We ran HSE06 on orthorhombic NaNpO2(OH)2 (P2_12_12_1) and found that its calculated Eg^dir is 3.97 eV.
When ZrNbW (Imma) is calculated with r²SCAN, the ratio of absorption cross-section to particle volume for a small sphere suspended in water at wavelengths of 400 to 700 nm is 10 μm²/μm³ and the ratio of absorption cross-section to particle volume for a small sphere suspended in water at wavelengths of 700 to 1350 nm is 4.1 μm²/μm³.